First-principles data

GaGe2InTe5 (P3m1, No. 156) was studied in optB86b-vdW, where its average DOS within approximately ±0.2 eV of the Fermi level equals 0.340 states/eV per atom.
Within r2SCAN, ordered AuCl0.5Br0.5 (Amm2, No. 38) is found to have an average DOS within approximately ±0.2 eV of the Fermi level of 0.147 states/eV per atom.
ordered NiGe0.25Si0.75 (Pm, No. 6) ([001] axis strained by +1.5%, remaining dimensions unchanged) was studied in r2SCAN+rVV10, where its average DOS within approximately ±0.2 eV of the Fermi level equals 0.264 states/eV per atom.
ordered PdGe0.5Si0.5 (Pmn21, No. 31) was studied in LDA (remark: doubtful), where its average DOS within approximately ±0.2 eV of the Fermi level equals 0.253 states/eV per atom.
TiBiFe2O6 (R3) (at 3 GPa) was studied in PBE, where its average DOS within approximately ±0.2 eV of the Fermi level equals 0.743 states/eV per atom, its spin polarization near the Fermi level equals 22.47 % and its maximum atom-resolved spin moment equals 3.593 Bohr magnetons.
When Cu (Fm-3m) is measured, the shear modulus is 44 GPa (approximate value), the Young's modulus is 125 GPa (fcc), the C11 is 168.3 GPa (fcc) and the C12 is 121 GPa (fcc, single crystal, 298 K). Within PBEsol, Cu is found to have an average DOS within approximately ±0.2 eV of the Fermi level of 0.297 states/eV per atom, an average electron speed at the Fermi level of 10.96 10⁵ m/s, a Hill-averaged shear modulus G_H of 58.65 GPa, a VRH-averaged elastic modulus E of 157.3 GPa, an elastic stiffness constant C11 of 204.8 GPa and an elastic stiffness constant C12 of 145.0 GPa.
Ag2Cu3Al3 (C2/m) was studied in PBEsol, where its average DOS within approximately ±0.2 eV of the Fermi level equals 0.224 states/eV per atom.
Ir was studied in LDA, where its average DOS within approximately ±0.2 eV of the Fermi level equals 0.960 states/eV per atom and its average electron speed at the Fermi level equals 7.621 10⁵ m/s.
CoNi3Ge2Si2 (Pm) (+1% biaxial strain in the (001) plane) was studied in PBEsol, where its average DOS within approximately ±0.2 eV of the Fermi level equals 0.288 states/eV per atom, its elastic strain energy equals 2.182 meV per atom and its mean in-plane normal stress in the tension-positive convention equals 2.792 GPa.
MoCoCuAl6 (I4mm, No. 107) was studied in PBEsol, where its average DOS within approximately ±0.2 eV of the Fermi level equals 0.448 states/eV per atom.
ZnTi2P2Cl2 (Cm, No. 8) was studied in vdW-DF-cx+U, where its average DOS within approximately ±0.2 eV of the Fermi level equals 0.579 states/eV per atom.
Within PBE, LaScIn6 (P4/mmm) (+1.2% biaxial strain in the (001) plane) (remark: doubtful) is found to have an average DOS within approximately ±0.2 eV of the Fermi level of 0.478 states/eV per atom.
Within PW91, Pb2GeSn (P3m1) is found to have an average DOS within approximately ±0.2 eV of the Fermi level of 0.310 states/eV per atom and an average electron speed at the Fermi level of 3.924 10⁵ m/s.
Within PBEsol, rock-salt VO (Fm-3m, No. 225) (remark: not the ground state; doubtful) is found to have an average DOS within approximately ±0.2 eV of the Fermi level of 1.165 states/eV per atom and an average electron speed at the Fermi level of 4.433 10⁵ m/s.
Within PBE, SnIn2S2Te2 (I-4m2, No. 119) (remark: doubtful) is found to have an average DOS within approximately ±0.2 eV of the Fermi level of 0.262 states/eV per atom.
ZnAl (Cmmm, No. 65) was studied in PBEsol, where its average DOS within approximately ±0.2 eV of the Fermi level equals 0.367 states/eV per atom and its average electron speed at the Fermi level equals 13.44 10⁵ m/s.
Within r2SCAN, Sr2FeNbO6 (P4/mmm, No. 123) (+4.5% (110) biaxial strain) is found to have an average DOS within approximately ±0.2 eV of the Fermi level of 0.153 states/eV per atom, a spin polarization near the Fermi level of -63.98 %, a maximum atom-resolved spin moment of 4.001 Bohr magnetons, an elastic strain energy of 42.66 meV per atom and a mean in-plane normal stress in the tension-positive convention of 11.33 GPa.
ZrNbF6 (Fm-3m) (-3% biaxial strain in the (001) plane) was studied in PBE, where its average DOS within approximately ±0.2 eV of the Fermi level equals 0.952 states/eV per atom, its elastic strain energy equals 30.22 meV per atom and its mean in-plane normal stress in the tension-positive convention equals -9.776 GPa.
Within MS2, Li2PbPBi (P4mm, No. 99) is found to have an average DOS within approximately ±0.2 eV of the Fermi level of 0.363 states/eV per atom.
Within PBEsol, NbWMo (P3m1, No. 156) is found to have an average DOS within approximately ±0.2 eV of the Fermi level of 0.486 states/eV per atom and an average electron speed at the Fermi level of 7.975 10⁵ m/s.
Within r2SCAN, a two-dimensional structure of WAsBr (ε_biax = +1% in plane) (remark: doubtful) is found to have an average DOS within approximately ±0.2 eV of the Fermi level of 0.195 states/eV per atom.
rock-salt LaS (Fm-3m, No. 225) was studied in PBEsol, where its average DOS within approximately ±0.2 eV of the Fermi level equals 0.547 states/eV per atom and its average electron speed at the Fermi level equals 7.216 10⁵ m/s.
Within PBEsol, Ge-IV is found to have an average DOS within approximately ±0.2 eV of the Fermi level of 0.220 states/eV per atom.
As2OTe2 (P4/nmm) (at 4 GPa) was studied in SCAN (remark: doubtful), where its average DOS within approximately ±0.2 eV of the Fermi level equals 0.124 states/eV per atom.